With r2SCAN+rVV10, we obtain for KDy2Cl7 [P21/c] a C$_{46}$ of -0.3 GPa. Calculations on Pb$_3$CoLa$_5$ [P6$_3$/mcm, No. 193] with r²SCAN yield an abs(m$_{spin}$) on Co (SOC) of 1.11 Bohr magnetons. Calculations on YSO$_5$H [P2$_1$/c, No. 14] with r²SCAN yield a shear elastic modulus of 41.0 GPa, an elastic modulus of 103 GPa, a Poisson's ratio σ of 0.26, a D$_{calc}$ of 3.79 g cm⁻³, an incompressibility K of 67.4 GPa and an elastic anisotropy index Aᵁ of 0.43. With r²SCAN, we obtain for cubic GaKRb$_2$F$_6$ a Ga 4p PDOS per atom integrated over occupied states of 0.6, an occupied Ga 4p band center relative to the valence band maximum of -2.32 eV, a F 2p PDOS per atom integrated over occupied states of 5.7 and an occupied F 2p band center relative to the valence band maximum of -0.90 eV.